Calculated properties

Q: What does GGA-PBEsol give for Fe4RhCo3 [No. 123] (-3.6% biaxial strain in the (001) plane, other dimensions held)?
A: The DOS within ~0.2 eV of E_F is 0.876 states/eV per atom, the DOS spin polarization near E_F is -56.65 %, the largest local spin magnetic moment μ_spin is 2.702 μB, the E_strain is 47.47 meV atom⁻¹ and the mean in-plane stress (negative in compression) is -19.85 GPa.

Q: What does GGA-PBEsol give for ThPt5 [No. 191] (on the lattice of ThCo5) (remark: doubtful)?
A: The DOS within ~0.2 eV of E_F is 0.494 states/eV per atom.

Task: estimate the GGA-PBEsol result for HgZnSTe [No. 160].
Answer: DOS within ~0.2 eV of E_F 0.075 states/eV per atom

Q: What does BLYP give for Ta2GeSi3 [No. 38]?
A: The DOS within ~0.2 eV of E_F is 0.310 states/eV per atom.